Computed values

With r2SCAN meta-GGA, we obtain for indium vacancy near the a-HfO₂/a-In₂O₃ interface (3.0 angstroms inside the In₂O₃ (amorphous) from interface 1) (remark: one site in one model; one charge is only metastable; the glass itself may hold the carrier; includes a wider rearrangement of the stack; the same calculation in HSE06 missed its lab check) a transition level above valence band of amorphous In2O3 (-1/-2) of 2.07 eV and a transition level above valence band of amorphous In2O3 (-1/-3) of 1.24 eV.